PBE+D3(BJ) predicts that ordered MoSe1.5Te0.5 (P3m1, trigonal) (-0.5% uniaxial deformation along [11-20]) has a ⟨ε⊥⟩ of 0.095 %.